Simulation summary

Compound, Symmetry, Theory, Result
AsKO₃, R3̄, PET-OMat-S (machine-learned potential), shear modulus (Hill average) 43.08 GPa; Young's modulus (Hill average) 107.6 GPa; elastic constant C11 194.8 GPa; elastic constant C12 71.70 GPa; elastic constant C13 19.83 GPa; elastic constant C33 92.98 GPa
TiIrCoIn intermetallic, F4̄3m, GGA-PBEsol, elastic constant C12 176.1 GPa; elastic constant C44 93.59 GPa; largest spin moment on one atom 0.992 μB; Poisson's ratio (Hill average) 0.356; longitudinal speed of sound in a polycrystal 4.937 km/s; transverse speed of sound in a polycrystal 2.335 km/s